{"formula": "cubic zinc telluride", "case": "Cl_i defect", "xc": "DD-RSH-CAM", "r_min(Cl–Zn), charge state q = +1 [Å]": 2.30, "r_min(Cl–Zn), charge state q = -1 [Å]": 2.50}